Calculated properties

With optB88-vdW, we obtain for InGaAlP₃ (space group Imm2, no. 44) (remark: doubtful: it includes the strain energy of another functional's geometry) an energy relative to the P3m1 (form 1) structure of -11.24 meV/atom.